Within revPBE, MgCu2-type GdAl2 is found to have a cell length a of 7.965 angstrom. Experimentally, it has a = 7.9 Å (Cu2Mg type).
rhombohedral Cr2(SO4)3 (chromic sulphate) (R-3, rhombohedral) was studied in PET-OMATPES (a learned potential that was trained on r2SCAN), at its own relaxed structure and not DFT's, where its formation energy from the elements equals -1.73 eV/atom. When it is measured, the formation enthalpy is -695.7 kcal/mol (298 K).